First-principles data

When CdClI (C2/m) is calculated with LDA, the directionally averaged hole effective mass (harmonic mean) is 0.832 mₑ.
When Mg2AuAlTe4 (I-42m) is calculated with MACE-MPA-0 (machine-learned potential), the Voigt–Reuss–Hill shear modulus is 11.72 GPa, the aggregate Young's modulus Y (VRH) is 32.07 GPa, the C11 is 49.43 GPa, the C12 is 33.72 GPa, the C13 is 36.74 GPa and the C33 is 52.23 GPa.
We ran AM05 on Ta2Pd3Pt3 (Pmmm) (remark: doubtful: it includes the strain energy of another functional's geometry) and found that its ΔE_f is -0.63 eV atom⁻¹.
When LuSb2O4Cl (P4/mmm) is calculated with BLYP+U, the electron effective mass is 0.30 mₑ.